Simulation summary

ordered ZnSnSb₀.₅P₁.₅(001) (C2, No. 5) (top layer a half-occupied layer of Sb, then Zn, from the bulk band edges) was studied in r2SCAN+rVV10, where its electron affinity (EA) equals 3.91 eV.